Computed values

Sn (P63/mmc), (0001) surface, 15.1 Å film, hydrogen-capped by DFT-r2SCAN → EA 4.4 eV